DFT results

formula	system	method	remark	W 4f7/2 XPS peak shift in binding energy, referenced to W with 6 bonded F neighbours in WF$_{6}$ vapour [eV]
hydroxylated α-cristobalite SiO$_{2}$(101) (single silanols, 4.9 OH/nm²)	W atom (in CH3F4W; bonded to 4 F and C, and to O of the surface) of the adsorbed product of the step O-WF5* + AlMe3 → O-WMeF4* + AlMe2F (earlier: WF6 binds at O-H and loses F as HF), surface coverage 0.61 nm⁻²	HSE06 ΔSCF on r2SCAN+rVV10 geometries	not checked against measurements; the product may have lower forms; less sure, as electrons probably drifted into a level that the hole pulls down; less sure for a transition metal in a compound	-2.90